Simulation summary

PET-OMAD-S (machine-learned potential) predicts that substitutional Sc on the Y site in Al5NiY (P4/mmm, No. 123) (1/4 substitution) has a substitution energy E_sub of -0.02 eV.